Simulation summary

| Compound | System | Method | Remark | d_min(N–F) [Å] | Longest N–F bond length [Å] | Adsorbate–surface N–Hf bond length [Å] | Height above the topmost non-hydrogen atom of the adsorbate-free surface [Å] |
|---|---|---|---|---|---|---|---|
| amorphous HfO2 with 6.7 F per nm² | N atom (bonded to 3 F, and to Hf of the surface) of intact adsorbed NF3, coverage 0.84 per nm² | r²SCAN+rVV10 | one small patch, and a learned potential made the glass; the surface is metastable, as it has a lower form; at best metastable, as a reacted form is lower | 1.36 | 1.38 | 2.68 | -1.3 |